Computed values

[r2SCAN] SrAgRhF6 (P312): average Bader volume of Ag = 20.2 Å3, average Bader volume of Sr = 18.4 Å3, average Bader volume of Rh = 11.9 Å3, average Bader volume of F = 15.3 Å3
[r2SCAN] MgSiB (R3m): wavelength of the dip in reflectivity = 650 nm, dip reflectivity R_dip = 29 %
[r2SCAN] MnPdPtZn (I-4m2): ω_p = 3.42 eV, square root of the mean-square Fermi velocity = 6.47 ×10⁵ m/s, product of resistivity and mean free path = 28.7 ×10⁻¹⁶ Ω m², minimum plasma frequency = 3.22 eV, maximum plasma energy ħω_p = 3.78 eV, ρ_0λ along the best axis = 23.6 ×10⁻¹⁶ Ω m²
[r2SCAN] La2Ni4GaAl (P-3m1): density of states at the Fermi energy = 0.71 per eV per atom